Computed values

ordered Mg0.5Zn4.5Ag in P6/mmm, No. 191
functional: r2SCAN
volume: 15.6 Å³ per atom

Pd4Ag2Au3 in C2/m, No. 12
functional: r2SCAN
volume: 16.2 Å³ per atom